Computed values

An oxygen-on-nitrogen substitution (ON) (next to 3 Sn) in Sn3Ge3N8 (R3) (substitution level 1/16) was studied in PBEsol, where its ΔE_sub equals -1.82 eV.
Within PBEsol, the (010) face of Pt2STe (P2_1/m) (slab thickness = 5.7 Å) is found to have a surface energy σ of 0.98 J/m2.
Measurements on Ti (P63/mmc) find a mean surface energy of 1.7 J/m². The (111) face of fcc titanium (slab thickness = 9.5 Å) was studied in vdW-DF-cx (remark: doubtful: it includes the strain energy of another functional's geometry), where its surface energy σ equals 2.10 J/m2.
Within PET-OMAD-S (machine-learned potential), the (010) face of Ta4ZrC5 (Immm) (slab thickness = 9.0 Å) is found to have a surface energy σ of 1.64 J/m2.
Within PBEsol, WMoO4 (Cmmm) is found to have a volume per atom of 10.9 Å³/atom.
An ultrathin sheet of 2H-tungsten ditelluride (P6_3/mmc) (4L) was studied in HSE06@PBE (remark: doubtful: the step to a band edge, which was taken from another method's bands, may not hold here), where its ionization energy equals 4.71 eV.
The (101) face of ZrGeSb (P4/nmm) (slab thickness = 13.8 Å) was studied in LDA, where its DOS within ~0.2 eV of EF equals 0.355 states/eV per atom.
Within r2SCAN+D3(BJ)-ATM, the (11-20) face of Cd4CsP3 (R-3m) (slab thickness = 6.5 Å) is found to have a surface energy σ of 0.60 J/m2.